* rhombohedral InBP2 in R3m, No. 160, Ga at the In position (Ga_In) (site 2 of 2), substituted fraction x = 1/8: BLYP DOS within ~0.4 eV of E_F 0.066 states/eV per atom
* hexagonal Sc3Pt2Ag3 in P-62m, No. 189: rev-vdW-DF2 DOS within ~0.4 eV of E_F 0.600 states/eV per atom
* rhombohedral V7Ni6 in R-3m, No. 166: HSE06 hybrid DFT DOS within ~0.4 eV of E_F 0.809 states/eV per atom
* La6BiO12 in R-3: r2SCAN meta-GGA DOS within ~0.4 eV of E_F 0.861 states/eV per atom
* tetragonal Zr4Au3In in P4/mmm, No. 123: DFT-LDA DOS within ~0.4 eV of E_F 0.976 states/eV per atom
* tetragonal ZrCo2BSi in I4mm, No. 107: HISS DOS within ~0.4 eV of E_F 0.247 states/eV per atom
* rhombohedral AgIn3Sn2S8 in R3m, No. 160, Pb at the Sn position (Pb_Sn) (6-fold site), substituted fraction x = 1/4: GGA-PBEsol DOS within ~0.4 eV of E_F 0.111 states/eV per atom
* MgZn2-type GdOs2, neutral Os-site vacancy (V_Os) (site 2 of 2), periodic cell with 36 atoms: r2SCAN meta-GGA DOS within ~0.4 eV of E_F 0.829 states/eV per atom, spin polarization near the Fermi level 3.66 %, net spin magnetic moment per cell 81.14 μ_B, largest local magnetic moment (spin contribution) 7.176 μ_B
* rhombohedral Ti2Ru4PtAl3 in R3m, No. 160: OFR2 DOS within ~0.4 eV of E_F 0.366 states/eV per atom
* Pt5S5Se3Te2 in P3m1, I substituting for Se (site 1 of 3), 1 in 9: r2SCAN+D3(BJ) DOS within ~0.4 eV of E_F 0.299 states/eV per atom
* WTiO4 in I-4m2, F substituting for O (next to 2 Ti and 1 W), 12.5% F: HSE06 hybrid DFT DOS within ~0.4 eV of E_F 0.098 states/eV per atom
* tetragonal Ca2LaAlN in P4/mmm, No. 123, neutral La-on-Al antisite (La_Al), periodic cell with 30 atoms: GGA-PBEsol DOS within ~0.4 eV of E_F 0.680 states/eV per atom
* orthorhombic Ni2PO5 in Fddd, No. 70, As at the P position (As_P), substituted fraction x = 1/4: TM DOS within ~0.4 eV of E_F 0.219 states/eV per atom, net spin magnetic moment per cell 0.003 μ_B, largest local magnetic moment (spin contribution) 1.324 μ_B
* WSnS3Se in Pmm2, Ga substituting for Sn (next to 6 S), 25% Ga: DFT-LDA DOS within ~0.4 eV of E_F 0.384 states/eV per atom
* MnFe5Ni6 in P4/mmm, Pt substituting for Ni (site 2 of 3), 8.33% Pt: r2SCAN meta-GGA DOS within ~0.4 eV of E_F 0.597 states/eV per atom, spin polarization near the Fermi level -45.32 %, net spin magnetic moment per cell 42.67 μ_B, largest local magnetic moment (spin contribution) 3.521 μ_B
* trigonal Ti2CuAl3 in P3m1, No. 156: HSE06 hybrid DFT DOS within ~0.4 eV of E_F 0.495 states/eV per atom
* TaCo3 in P63/mmc, Ni substituting for Co, 1 in 18: DFT-LDA (remark: doubtful: the average over energy may be far from the value at the Fermi level itself, and can even change the other way) DOS within ~0.4 eV of E_F 1.132 states/eV per atom
* Ca2CoNiN2 in Pmmm: EV93 (remark: doubtful: the cells may be in different spin or electronic states, so their differences needn't come from the stated change) DOS within ~0.4 eV of E_F 0.601 states/eV per atom
* tetragonal Sr3HfNb2O9 in P4/mmm, No. 123, neutral O-site vacancy (V_O) (site 2 of 4), periodic cell with 30 atoms: r2SCAN meta-GGA DOS within ~0.4 eV of E_F 0.195 states/eV per atom
* tetragonal La2PdCu3Ge4 in P-4m2, No. 115, neutral Cu-on-La antisite (Cu_La), periodic cell with 30 atoms: r2SCAN meta-GGA DOS within ~0.4 eV of E_F 0.426 states/eV per atom
* monoclinic HfW3Mo4N8 in Pm, No. 6: HSE06 hybrid DFT DOS within ~0.4 eV of E_F 0.273 states/eV per atom
* tetragonal TiRu3Al2 in P4/mmm, No. 123: HSEsol DOS within ~0.4 eV of E_F 0.435 states/eV per atom
* cubic perovskite BaMoO3 in Pm-3m, No. 221, Se at the Mo position (Se_Mo), 12.5% Se substitution: rMS-RPBEl DOS within ~0.4 eV of E_F 0.372 states/eV per atom
* LaTiPO in P4/nmm: HSEsol DOS within ~0.4 eV of E_F 0.332 states/eV per atom